| Formula | Case | Theory | Result |
|---|---|---|---|
| Al(Me-amd)(C2H5)2 on the Al/Ir-terminated IrAl(110) surface | Me-amd: N,N'-dimethylacetamidinate | rev-vdW-DF2 | d_Al–N of the adsorbed species 2.04 Å; longest carbon-nitrogen bond length in the adsorbate 1.48 Å |
| Al(CH2CHCH2)(N(CH3)2) adsorption on Al/Rh-terminated RhAl(110) | - | rev-vdW-DF2 | d_Al–N of the adsorbed species 1.94 Å; d_C–N of the adsorbed species 1.48 Å |